CaAu₁₁Ge (C2/m) | r²SCAN | Ge NQCC (absolute value): 48.7 MHz | highest-frequency Ge NQR line: 8.10 MHz
Rb₂IClF₆ (P1) | r²SCAN | Cl NQCC (absolute value): 8.96 MHz | highest-frequency Cl NQR line: 4.51 MHz